Calculated properties

triclinic TlC4O2F2 (P-1), under uniaxial strain of +0.75% in the [010] direction; r2SCAN; distance from thallium to the furthest atom in its first coordination sphere 3.290 angstrom; mean transverse normal strain -0.221 %